First-principles data

WC gives HfIn2 in No. 141 (remark: doubtful: it includes the strain energy of another functional's geometry) an E_form of -0.17 eV atom⁻¹.

DFT (PBEsol) gives MgCuP in P4/nmm an E_form of -0.45 eV atom⁻¹.

DFT (PBEsol) predicts that NbNi3 in No. 166 has an E_form of -0.29 eV atom⁻¹. When NbNi3 (δ) is measured, the formation enthalpy is -130 kJ/mol, or -0.33 eV/atom.

DFT (PBEsol) predicts that Al3Ga3N7Sc in No. 160 has an E_form of -0.90 eV atom⁻¹.

PET-OMAD-S (machine-learned potential) gives AlAs4In5Sb2 in No. 6 an E_form of -0.16 eV atom⁻¹.

PET-MAD-S 1.6 (machine-learned potential) predicts that La5YAg4 in P4/mmm has an E_form of -0.20 eV atom⁻¹.

MACE-MPA-0 (machine-learned potential) predicts that Cu2Nb8O21 in No. 12 has an E_form of -2.46 eV atom⁻¹.

DFT (r2SCAN) predicts that FeMn5 in No. 65 (remark: doubtful: it includes the strain energy of another functional's geometry) has an E_form of 0.33 eV atom⁻¹.

hybrid DFT (HSE06) predicts that OsRh8Ru in No. 10 has an E_form of 0.02 eV atom⁻¹.

MACE-MPA-0 (machine-learned potential) predicts that BaLa2Co in P-3m1 has an E_form of -0.07 eV atom⁻¹.

DFT (r2SCAN) gives BLaNRh in No. 129 an E_form of -1.25 eV atom⁻¹.

DFT (PBEsol) gives Lu2TaNbO8 in P2 an E_form of -3.28 eV atom⁻¹.

DFT (r2SCAN) gives CoNi2Pt in No. 123 (remark: doubtful: it includes the strain energy of another functional's geometry) an E_form of -0.09 eV atom⁻¹.

PBEsol+D3 predicts that Bi3O14Sb5 in No. 1 (remark: doubtful: it includes the strain energy of another functional's geometry) has an E_form of -1.30 eV atom⁻¹.

SOGGA predicts that Co3GeNiSi in No. 31 (remark: doubtful: it includes the strain energy of another functional's geometry) has an E_form of -0.45 eV atom⁻¹.

rVV10 gives Ge2SbSeTe2 in No. 6 an E_form of -0.05 eV atom⁻¹.

DFT (LDA) gives MgO6Sc2Sn in No. 164 (remark: doubtful: it includes the strain energy of another functional's geometry) an E_form of -2.85 eV atom⁻¹.

DFT (LDA) predicts that ordered Sn0.75Ge0.25O in No. 1 (remark: doubtful: it includes the strain energy of another functional's geometry) has an E_form of -1.43 eV atom⁻¹.

hybrid DFT (HSE06) predicts that HfMoZnZr in No. 216 (remark: doubtful: it includes the strain energy of another functional's geometry) has an E_form of -0.11 eV atom⁻¹.

hybrid DFT (HSE06) gives scheelite-type cesium pertechnetate in No. 88 an E_form of -1.75 eV atom⁻¹.

hybrid DFT (HSE06) predicts that KLiCu2Br4 in I222 has an E_form of -1.17 eV atom⁻¹.

r2SCAN+D3(BJ)-ATM gives TaTe5 in No. 63 (remark: doubtful: it includes the strain energy of another functional's geometry) an E_form of -0.18 eV atom⁻¹.

PBEsol+D3 predicts that ordered Cd0.4Hg0.6Te in No. 44 (remark: doubtful: it includes the strain energy of another functional's geometry) has an E_form of -0.14 eV atom⁻¹.

DFT (PBEsol) gives As4CdIn4Se in No. 160 an E_form of -0.26 eV atom⁻¹.